[ωB97M-V//ωB97X-D3(BJ)] gas-phase reaction CrCl4⁻ → CrCl3 + Cl⁻ (remark: not checked against measurements; unsure, as CCSD(T) disagrees): dissociation energy (T = 0 K) = 3.00 eV
[HSE06 on r2SCAN geometries] a-InGaZnO4 cooled at a rate of 270 × 10¹² K/s, O atom (bonded to 1 In and 2 Ga; 3.12 Å from the defect) at interstitial H (charge -1; as a hydroxyl; nearest metals In at 2.5 Å, In at 2.5 Å, In at 2.8 Å, Zn at 2.8 Å and In at 3.0 Å) (remark: such values missed their lab check; a learned potential made the glass; metals trap two of the electrons, and in HSE06 such forms are almost never as stable as charge +1): C_Q(¹⁷O) = 6.93 MHz
[DD-PBE0 on HSE06 geometries] α-GaN, F at an interstitial site, charge 0, spin 1/2, about Cs symmetry, nucleus: Ga with 1 F at 1.87 Å and 3 N at 1.90 to 1.92 Å, 3.03 Å from the atom with the most spin (remark: this charge is never the stable one): nuclear quadrupole coupling constant (NQCC) of gallium-69 = 71.1 MHz, Voronoi spin population of the atom = 0.000 electrons
[transition-state theory on ωB97M-V//r2SCAN+rVV10] a-SiO2 slab with 4.1 surface OH per nm², reaction [CH3O3S]* + HfCp(NMe2)3 → NMe2* + [CH3O3S]Hf(C5H5)(NMe2)2 (HfCp(NMe2)3 = (cyclopentadienyl)tris(dimethylamido)hafnium) at a full inhibitor layer of methanesulfonic acid (bound by MeSO3H + OH* → CH3SO3* + H2O; 3.4 per nm²), 10 Pa gas pressure, 1.45 nm² cell (remark: not checked against measurements; one patch of a glass that a learned potential made; the slab has a lower form; with estimated vibrations): log10 of the first-order rate constant for desorption of the gaseous product in s⁻¹ at 250 °C = 12.5
[rev-vdW-DF2] bare W(110), ordered monolayer of the carboxylic acid C9H18O2 (R-COOH → RCOO* + ½ H2, R = octyl), 3.54 molecules per nm², 1 per cell (remark: a carboxylate has bent over, and binds through its carbon too): number of gauche dihedrals in the tail chains = 0 per cell, mean number of adsorbate–substrate bonds = 6 per molecule, average length of the bonds between the molecule's oxygen and surface tungsten = 2.18 angstrom, average length of the bonds between the molecule's carbon and surface tungsten = 2.48 angstrom
[r2SCAN ΔSCF on HSE06 geometries] amorphous SiO2 on amorphous InGaZnO4, Ga atom (bonded to 5 O at 1.86 to 2.12 Å; 5.2 Å into the amorphous InGaZnO4 from the interface) in a stack (remark: atoms' shifts narrowly missed their lab check; one small model of the interface): Ga 2p chemical shift from the average binding energy in the bulk-like region of the amorphous InGaZnO4 = 0.01 eV
[transition-state theory on optB88-vdW//r2SCAN+rVV10] Cu(111) (clean surface), tricarbonyl(2,3-dimethylbutadiene)ruthenium adsorbed on a full inhibitor layer of butylphosphonic acid (bound by BuPO3H2 → PC4H10O3* + ½ H2; 5.4 per nm²), 10 Pa gas pressure, 1.48 nm² cell (remark: not checked against measurements; with estimated vibrations): log10 of the equilibrium site occupancy (fraction of sites) by the intact molecule at 250 °C, neglecting reactions = -9.6
[transition-state theory on HSE06-D3(BJ)//r2SCAN+rVV10] amorphous Al2O3 with 7.2 OH per nm², tricarbonyl(trimethylenemethane)ruthenium adsorbed on a full inhibitor layer of ethanol (bound by EtOH + OH* → C2H5O* + H2O; 5.4 per nm²), 1.11 nm² cell, gas at 10 Pa (remark: not checked against measurements; one patch of a glass that a learned potential made; the slab has a lower form; with estimated vibrations): log10 of the equilibrium site occupancy (fraction of sites) by the intact molecule at 250 °C, neglecting reactions = -9.2